Calculations on the reaction Ni(cyclo[CCHCHCHCH])* → Ni* + cyclo[CCHCHCHCH]* on Al-terminated NiAl(100) with rev-vdW-DF2 (remark: the saddle has no imaginary mode on a rigid slab) yield a transition-state Ni–C bond length for the bond being broken of 2.77 angstrom, a net Bader charge of the adsorbate at the transition state of -2.90 e and a zero-point energy correction to the forward activation energy of 0.01 eV.